{"formula": "AlCuSeS", "sg": "I212121, #24", "xc": "r2SCAN meta-GGA", "shear modulus [GPa]": 34.5, "modulus of elasticity [GPa]": 90.5, "lateral contraction ratio ν": 0.31, "density [g/cc]": 4.20, "B [GPa]": 79.6, "elastic anisotropy (universal index)": 0.78}
{"formula": "Mg3Ag2Al", "sg": "Fd-3m", "xc": "r2SCAN meta-GGA", "ħω_p (intraband, unscreened) [eV]": 3.29, "lowest volume plasmon energy Ep [eV]": 10.02, "Q_LSP (−ε′/ε″) at 633 nm": 1.1, "fraction of incident sunlight absorbed by an opaque specimen [%]": 24, "light transmittance τv of a 10 nm layer [%]": 17, "⟨ε2^inter⟩ (800–2500 nm)": 77}
{"formula": "C12H16N2O6S2", "sg": "P21/c, #14", "xc": "r2SCAN+rVV10", "shortest H–N bond length [Å]": 1.02, "shortest C–H bond length [Å]": 1.08, "NN C–C separation [Å]": 1.37, "shortest O–S bond length [Å]": 1.45}
{"formula": "YSrBO4", "sg": "P21/m, #11", "xc": "r2SCAN meta-GGA", "me*[001] [m_e]": 0.69, "electron effective mass along the b axis [m_e]": 0.86, "electron effective mass m* parallel to the reciprocal axis a* [m_e]": 5.6}
{"formula": "Sb(SO4)F3", "sg": "P212121", "xc": "r2SCAN+rVV10", "V/N [Å3/atom]": 13}
{"formula": "Tl2Hg(SeO3)2", "sg": "R-3m", "xc": "r2SCAN shifted to the HSE06 gap", "RI at 589 nm (polarization ⊥ c)": 2.20, "refractive index n in the crystallographic c direction at λ = 589 nm": 2.12}
{"formula": "pentahydroborite (CaB2O(OH)6·2H2O)", "xc": "HSE06 hybrid DFT", "calculated direct band gap [eV]": 7.33, "calculated band-gap energy (incl. SOC) [eV]": 7.27}
{"formula": "Sr2PbO8H8", "sg": "P21/c, #14", "xc": "r2SCAN meta-GGA", "H 1s orbital occupancy per atom": 0.3, "VBM-referenced center of mass of the occupied H 1s partial DOS [eV]": -4.74}
{"formula": "Zr5LiP6", "sg": "C2/m, #12", "xc": "r2SCAN meta-GGA", "avg. Bader vol. (Li) [Å3]": 3.5, "avg. Bader vol. (Zr) [Å3]": 13.5, "avg. Bader vol. (P) [Å3]": 25.1}
{"formula": "HgTlBr3", "sg": "P21/m, #11", "xc": "r2SCAN + SOC", "band gap Eg including spin-orbit coupling (r2SCAN) [eV]": 2.25}
{"formula": "Al2CuTa3C", "sg": "Fd-3m, #227", "xc": "r2SCAN meta-GGA", "spectral position of the reflectivity minimum [nm]": 430, "dip reflectivity R_dip [%]": 40}
{"formula": "Zn2Pt8Ta", "sg": "C2/m, #12", "xc": "r2SCAN meta-GGA", "imaginary part of the dielectric constant due to interband transitions at 0.5 eV": 88, "imaginary part of the dielectric constant due to interband transitions at 0.75 eV": 62, "imaginary part of the dielectric constant due to interband transitions at 1 eV": 46, "imaginary part of the dielectric constant due to interband transitions at 1.25 eV": 41, "imaginary part of the dielectric constant due to interband transitions at 1.5 eV": 32, "imaginary part of the dielectric constant due to interband transitions at 2 eV": 28}